| crystal | symmetry | system | method | remark | volume [Å³/atom] |
|---|---|---|---|---|---|
| MnRh2Ga | Fm-3m | -1.5% uniaxial strain along [001] | HSE | - | 14 |
| La2CoRh2Ni | C2/m | - | r²SCAN | - | 17 |
| Be2HgZnTe4 | P3m1 | - | PBEsol+U | - | 26 |
| In2GaAs3 | I-4m2 | - | PET-OMat-S (machine-learned potential) | - | 28 |
| Ba4BiAsO8 | Cmmm | +0.75% uniaxial strain along [100] | r2SCAN-L | - | 17 |
| Nb2W5 | R-3m | +1% biaxial strain in the (0001) plane | HSE12s | - | 16 |
| ilmenite-type ZnGeO3 | R-3 | - | HSE | - | 10 |
| Mo2Ge | P-31m | - | MS-PBEl | doubtful: it relaxed to a cell whose proportions differ from the given one's by over 8% | 18 |
| CsRbLiSb | P21/m | - | r²SCAN | - | 41 |
| MgZn3S3Te | P3m1 | - | r2SCAN-L | - | 23 |
| Mg2Hf3GeO10 | Cm | - | r²SCAN | - | 13 |
| RbAsCl2F2 | C2 | - | PET-MAD-S 1.6 (machine-learned potential) | - | 29 |